crystal & symmetry & case & method & one-dimensional root-mean-square displacement of germanium at 298 K from dispersion-corrected r2SCAN [angstrom] \\
\hline
Zr2BeGeTe & P-6m2 & element: Ge & r²SCAN+rVV10, harmonic & 0.065 \\